Calculated properties

CoPtNiAl₃ [C2/m], platinum-site iridium (Ir(Pt)), on 1 of 4 sublattice sites; DFT (PBE) (remark: doubtful); net magnetic moment of the simulation cell (spin only): 2.656 μB